NO on the Al-terminated (110) surface of D0₂₃ ZrAl3 by optB88-vdW//rev-vdW-DF2 (remark: the same calculation in rev-vdW-DF2 missed its lab check on binding energies; some starts fell apart, so it may be short-lived) -> harmonic Gibbs free energy of adsorption at 10 Pa and 200 °C -2.03 eV, harmonic Gibbs free energy of adsorption at 10 Pa and 300 °C -1.77 eV, harmonic Gibbs free energy of adsorption at 10 Pa and 400 °C -1.50 eV
AlH3(N(CH3)3) adsorbed on Al/Ru-terminated RuAl(110) by RPBE//rev-vdW-DF2 (remark: the same calculation in rev-vdW-DF2 missed its lab check on binding energies) -> harmonic Gibbs free energy of adsorption at 10 Pa and 200 °C -1.45 eV, harmonic Gibbs free energy of adsorption at 10 Pa and 300 °C -1.19 eV, harmonic Gibbs free energy of adsorption at 10 Pa and 400 °C -0.93 eV
CH3N(CH3)CH2C(CH3)O adsorbate on NiAl(100), Al-terminated by optB88-vdW//rev-vdW-DF2 (remark: the same calculation in rev-vdW-DF2 missed its lab check on binding energies) -> harmonic Gibbs free energy of adsorption at 10 Pa and 200 °C -1.89 eV, harmonic Gibbs free energy of adsorption at 10 Pa and 300 °C -1.56 eV, harmonic Gibbs free energy of adsorption at 10 Pa and 400 °C -1.23 eV
HF on the (001) face of Al/Cu-terminated η2-CuAl in the b < c < a setting by r2SCAN+rVV10//rev-vdW-DF2 (remark: the same calculation in rev-vdW-DF2 missed its lab check on binding energies) -> harmonic Gibbs free energy of adsorption at 10 Pa and 200 °C 0.51 eV, harmonic Gibbs free energy of adsorption at 10 Pa and 300 °C 0.72 eV, harmonic Gibbs free energy of adsorption at 10 Pa and 400 °C 0.93 eV
C2H4 adsorbate on Ni2Al3(10-11), Al-terminated by optB88-vdW//rev-vdW-DF2 (remark: the same calculation in rev-vdW-DF2 missed its lab check on binding energies) -> harmonic Gibbs free energy of adsorption at 10 Pa and 200 °C -0.50 eV, harmonic Gibbs free energy of adsorption at 10 Pa and 300 °C -0.25 eV, harmonic Gibbs free energy of adsorption at 10 Pa and 400 °C 0.00 eV
CH3CHCHN(CH3)CH3 adsorbed on Al/Cu-terminated θ-CuAl2(101) by r2SCAN+rVV10//rev-vdW-DF2 (remark: the same calculation in rev-vdW-DF2 missed its lab check on binding energies) -> harmonic Gibbs free energy of adsorption at 10 Pa and 200 °C 0.24 eV, harmonic Gibbs free energy of adsorption at 10 Pa and 300 °C 0.51 eV, harmonic Gibbs free energy of adsorption at 10 Pa and 400 °C 0.78 eV
C2H6 adsorbed on the ScSi (010) face terminated by scandium and silicon (c axis shortest, b axis longest) by optB88-vdW//rev-vdW-DF2 (remark: the same calculation in rev-vdW-DF2 missed its lab check on binding energies) -> harmonic Gibbs free energy of adsorption at 10 Pa and 200 °C 0.60 eV, harmonic Gibbs free energy of adsorption at 10 Pa and 300 °C 0.80 eV, harmonic Gibbs free energy of adsorption at 10 Pa and 400 °C 1.00 eV
cyclic CH(CH2CH3)CH2CH2CH2CH2 adsorbed on the Rh(100) surface by r2SCAN+rVV10//rev-vdW-DF2 (remark: the same calculation in rev-vdW-DF2 missed its lab check on binding energies) -> harmonic Gibbs free energy of adsorption at 10 Pa and 200 °C 0.07 eV, harmonic Gibbs free energy of adsorption at 10 Pa and 300 °C 0.33 eV, harmonic Gibbs free energy of adsorption at 10 Pa and 400 °C 0.59 eV
SiCl3I adsorbed on Ni/Si-terminated NiSi(010) (axes b < a < c) by rev-vdW-DF2 (remark: this method missed its lab check on binding energies) -> harmonic Gibbs free energy of adsorption at 10 Pa and 200 °C 0.65 eV, harmonic Gibbs free energy of adsorption at 10 Pa and 300 °C 0.90 eV, harmonic Gibbs free energy of adsorption at 10 Pa and 400 °C 1.15 eV